Calculated properties

According to r2SCAN meta-GGA, a carbon interstitial defect (C_i) in β-silicon nitride (charge +4, Cs symmetry, local vibrational mode: the 2nd highest of 2) has a fraction of the mode's kinetic energy localized on the defect's C atom of 0.69, a fraction of the mode's kinetic energy on an N atom 1.38 Å from the defect's C (larger fraction of 2 such atoms) of 0.12, a KE(N)/KE(mode) for N at 1.38 Å from defect C (lower ratio of 2 such atoms) of 0.12, a fraction of the mode's kinetic energy on one N atom 1.33 Å from the defect C atom of 0.02 and an inclination to the c axis of the motion of the carbon atom in the defect of 0 deg.
According to PBE0-D3(BJ)//ωB97X-D3(BJ), the gas-phase dissociative ionization e⁻ + Hdmamp → CH3C(CH2)(CH3)OH⁺ (rearranged) + NMe2 + 2 e⁻ (parent molecule: 1-dimethylamino-2-methyl-2-propanol) has a thermochemical reaction threshold ΔE(0 K) of 9.00 eV.
According to r2SCAN+rVV10, the 8-formula-unit perovskite SrTiO3 cell containing 1 Ti in place of Sr and 1 vacant Sr site (most favorable arrangement found, P1 symmetry, no external stress) (remark: not checked against measurements; functionals give different space groups) has a CN_eff(Ti) of 5.2, a largest deviation of Ti from its ideal lattice site of 1.15 Å and a largest deviation of O from its ideal lattice site of 0.63 Å.
According to r2SCAN+rVV10, the etch step ClF3(g) → ClF2 (near the surface, with no covalent bond to it) + F (on 1 S), where the ClF2 is held as an anion (ClF3 breaking its Cl-F bond) on monolayer MoS2 (1.40 nm² cell) (remark: not checked against measurements) has a pre-reaction adsorption energy, negative for a bound state of -0.37 eV and a reaction energy with the separated reactants as the zero of energy of -0.41 eV.
At the PBE0-D3(BJ)//ωB97X-D3(BJ) level, gas-phase PdCl homolysis to Pd and Cl (remark: not checked against measurements) shows a ΔE_diss(0 K) of 2.98 eV.
According to rev-vdW-DF2//r2SCAN+rVV10, the reaction MoO2Cl2 → MoO2Cl* + Cl* (dissociative adsorption) on clean Ag(111) (lateral cell area of 1.15 nm²) (remark: not checked against measurements) has an adsorption energy prior to reaction, negative for binding of -0.49 eV and a reaction energy with the separated reactants as the zero of energy, to the product of -0.48 eV.
At the optB88-vdW//rev-vdW-DF2 level, RuCl* + H* -> Ru* + HCl* on ruthenium(0001) (remark: this method puts whole depositions too far uphill) shows a reaction energy at infinite separation of the adsorbed species of 1.85 eV.
At the ωB97X-D3(BJ) level, gaseous AlH(OSiH3)⁺ (singlet, cation of: hydrido(siloxo)aluminium) shows a ZPE correction of 1.005 eV, a minimum harmonic frequency ω_min of 113 cm-1 and a highest vibrational frequency in the harmonic approximation of 2323 cm-1.
At the rev-vdW-DF2 level, gaseous CuC13H27N2O, the monomer of Cu2(C9H18N2)2(OtBu)2 (C9H18N2 has SMILES CC(C)N1[C-]=[N+](C(C)C)CC1) (from the crystal with space group P21/c, 2 formula units per primitive cell) shows a molecular dipole moment of 8.09 D.
At the transition-state theory on r2SCAN+rVV10 level, the reaction Si-H* + Si2H6 → Si-SiH3* + SiH4 on Si(100) (2×1) reconstructed surface with every dimer atom capped by one H (10 Pa gas pressure, 1.18 nm² cell) (remark: this method missed its lab check on sticking probabilities) shows an Arrhenius activation energy referenced to the adsorbed state at 250 °C of 2.12 eV, a log10 of the pre-exponential factor for the reaction from the adsorbed state in s⁻¹ at 250 °C of 12.4, a log10 k_fwd (k_fwd in s⁻¹, adsorbed reactant) at 250 °C of -8.0, a log10 of the back-reaction rate constant in s⁻¹ at 250 °C of -10.1 and a log10 of the reaction probability at 250 °C of -21.3.
According to r2SCAN (VASP), phosphorus on a germanium site at a coherent twin boundary (CTB) on (111) in germanium (Fd-3m, #227) (net charge +1 e) (remark: not checked against measurements) has a segregation energy at the site closest to the fault plane (negative = bound) of -0.018 eV and a ΔE_seg (most favorable site near the fault, negative = segregation favored) of -0.022 eV.
At the r2SCAN-D4//ωB97X-D3(BJ) level, the gas-phase ion-pair formation e⁻ + MoO → Mo⁺ + O⁻ + e⁻ (remark: not checked against measurements) shows a thermochemical reaction threshold ΔE(0 K) of 11.32 eV.